MS-PBEl gives Ti₈Mo₄NiRh₃ (Pm3̄m) (remark: doubtful: it includes the strain energy of another functional's geometry) a Ti₂MoNi–Ti₂MoRh mixing energy (Fm3̄m endmembers as reference) of -3.972 meV per atom.